MS0 gives Cu$_3$AgSi$_2$S$_2$Se$_4$ in P1, #1 (remark: doubtful: it includes the strain energy of another functional's geometry) an energy of mixing from Cu2SiSSe2 and Ag2SiSSe2 in the Cmc21 structure of 8.016 meV/atom.